Simulation summary

bare (10-10)-oriented AlN surface, ordered monolayer of the sulfonic acid C8H18O3S (R-SO3H → RSO3* + H*, R = octyl, H* on a surface anion), 2.59 molecules per nm², 2 per cell by optB88-vdW on rev-vdW-DF2 geometries (remark: this kind of calculation missed its lab check; such changes were mostly too negative) -> surface-dipole contribution to the work function change on coating (vacuum-level step, no band bending) -0.33 eV
reaction NiCp2* → Ni(cyclo[CCHCHCHCH])(Cp)* + H* on Ni/Si-terminated NiSi(111) precovered with 5.2 Cl per nm², 1.54 nm² cell by harmonic transition-state theory on optB88-vdW//rev-vdW-DF2 (remark: the same calculation in rev-vdW-DF2 missed its lab check on clean surfaces' barriers; the layer rearranges into a higher form than its reference, and a lower one may exist; the search may have missed a lower arrangement of the layer; may be too fast, as any rise to the separated fragments isn't counted) -> 200 °C forward rate constant, log10(k/s⁻¹) 3.3, 300 °C forward rate constant, log10(k/s⁻¹) 5.2, 400 °C forward rate constant, log10(k/s⁻¹) 6.4
reaction Al(N(CH3)2)2* → Al(N(CH3)2)* + N(CH3)2* on Al-terminated θ-CuAl2(001) precovered with 13.7 O per nm², 1.46 nm² cell by optB88-vdW//rev-vdW-DF2 (remark: the same calculation in rev-vdW-DF2 missed its lab check on clean surfaces' barriers; the surface itself rearranges; the layer rearranges into a lower form than its reference; the layer has a lower arrangement that the search missed; the saddle has no imaginary mode on a rigid slab; counts from the reactant's rearranged layer; may include a further rebuilding of the surface) -> activation energy from the adsorbed reactant 0.17 eV
electron-induced charge-separating dissociation of the isolated Mo(CO)5(pyridine) complex into Mo(CO)5⁻ and pyridine⁺, with the electron scattered, py: pyridine by r2SCAN-D4//ωB97X-D3(BJ) (remark: not checked against measurements) -> minimum energy thermochemically required for the reaction at 0 K 8.12 eV